{"compound": "a free-standing (-111) film of 6 cation layers cut from monoclinic (P21/c) HfO2", "system": "bare, doped with 2 Dy for Hf and 1 O vacancy per 44 Å² cell, dopants in the second cation layer", "method": "r2SCAN on r2SCAN+rVV10 geometries", "remark": "the same calculation in r2SCAN+rVV10 missed its lab check", "segregation energy from the film's middle (negative if favorable) [eV per Dy]": -0.308}